First-principles data

1. CsFeI3 [C2/c, monoclinic]: r2SCAN+U+rVV10 highest phonon frequency 182 cm-1, highest longitudinal phonon frequency at gamma 182 cm-1, mean phonon frequency 77 cm-1, Debye temperature of the mean phonon frequency 147 K, widest phonon gap 12 cm-1, zero point energy 14.3 meV/atom
2. Na3LaNd2Te6 [C2/m, monoclinic]: r2SCAN+rVV10 energy of formation -1.6 eV per atom
3. SrTe2 [I4/mcm, tetragonal], at 300 K: r2SCAN+rVV10 frequency below which heat is carried (50%) 42 cm-1, frequency below which heat is carried (90%) 83 cm-1
4. barium nickel tungstate [Fm-3m, cubic], at 300 K: r2SCAN+U frequency below which heat is carried (50%) 74 cm-1, frequency below which heat is carried (90%) 323 cm-1